1. CTi2 (P-3m1): PBEsol+DMFT largest screened d-shell local moment in the paramagnetic phase 0.108 Bohr magnetons, max. instantaneous d moment 1.561 Bohr magnetons, effective mass enhancement 1.135